DFT results

When a freestanding sheet of CoIrCl6 (+1.5% biaxial strain in its plane) is calculated with HSE03, the theoretical band gap is 2.17 eV.

We ran HSE06@PBE on K2TaNbO6 (space group P4/mmm) (+0.5% biaxial strain in the (110) plane) and found that its theoretical band gap is 3.47 eV. Experimentally, unstrained KTa0.5Nb0.5O3 (alloy) has a band gap of 3.6 eV.

When ZrCr4N5 (space group I4/mmm) is calculated with GGA-PBE, the theoretical band gap is 0.00 eV.

When cubic perovskite PbTiO3 is calculated with GGA-PBEsol, the theoretical band gap is 1.58 eV.

We ran GGA-PBEsol on orthorhombic Ba2LaCu3O7 (+1.6% biaxial strain in the (001) plane, other dimensions held) and found that its theoretical band gap is 0.00 eV.

We ran GGA-PBE on TiO2 (space group P3121, No. 152) and found that its theoretical band gap is 3.37 eV. Experiment gives TiO2 (anatase, I41/amd) a band gap of 3.2 eV (bulk).

When InGa2Al2P5 (space group Imm2, No. 44) (-1.2% biaxial strain in the (010) plane) is calculated with HSE, the theoretical band gap is 2.06 eV.

When CoNi2Cu3Sn2 (space group Pm, No. 6) is calculated with GGA-PBEsol, the theoretical band gap is 0.00 eV.

We ran DFT-LDA on Cd2SSe (space group P3m1) (on the lattice of Hg2SSe) and found that its theoretical band gap is 0.50 eV.

We ran GGA-PBEsol on Pt4Bi7Sb (space group R3, No. 146) (+1.6% biaxial strain in the (0001) plane, other dimensions held) and found that its theoretical band gap is 0.00 eV.

When HgS (space group P3121, No. 152) (at 2 GPa) is calculated with LAK, the theoretical band gap is 0.00 eV. When HgS (red HgS, P3121) at ambient pressure is measured, the band gap is 2.1 eV.

We ran HSE on ZrTi3O8 (space group C222) and found that its theoretical band gap is 3.68 eV.

When SiSn (space group Imm2, No. 44) is calculated with r²SCAN (remark: doubtful: the gap is so narrow that the bands may be crossed or inverted), the theoretical band gap is 0.12 eV.

When A-La2O3 (-4.5% biaxial strain in the (11-20) plane) is calculated with HSE, the theoretical band gap is 5.03 eV. When unstrained La2O3 (P-3m1) is measured, the band gap is 6.0 eV (indirect, approximate).

When InB5N6 (space group P-6m2, No. 187) is calculated with HSEsol, the theoretical band gap is 0.00 eV.

We ran revPBE+D3(BJ) on GaAl4As4P (space group R3m, No. 160) and found that its theoretical band gap is 1.36 eV.

We ran r2SCAN+D3(BJ) on MoSeTe (space group P-6m2, No. 187) (-3% biaxial strain in the (0001) plane) and found that its theoretical band gap is 0.50 eV.

We ran HSEsol on ScPb2TaO6 (space group Amm2, No. 38) and found that its theoretical band gap is 3.87 eV.

We ran r²SCAN on MgAg2 (space group P63/mmc, No. 194) and found that its theoretical band gap is 0.00 eV.

When Li2PdO2 (space group Immm, No. 71) (+3% biaxial strain in the (100) plane) is calculated with B3LYP+D3(BJ), the theoretical band gap is 3.35 eV.

We ran HSE on alpha-HgI2 (space group P42/nmc, No. 137) and found that its theoretical band gap is 2.10 eV. When HgI2 (P42/nmc) is measured, the band gap is 2.13 eV (tetragonal, 298 K).

We ran HSE06@PBE on Ca2ZrSnO6 (space group P4/mmm, No. 123) and found that its theoretical band gap is 4.54 eV.

We ran PBE+U on KLaTi2O6 (space group Amm2, No. 38) (+1.2% shear strain between [001] and [100]) and found that its theoretical band gap is 2.52 eV.

When LaB6 (space group Pm-3m, No. 221) (+1.5% biaxial strain in the (001) plane) is calculated with vdW-DF-cx, the theoretical band gap is 0.00 eV.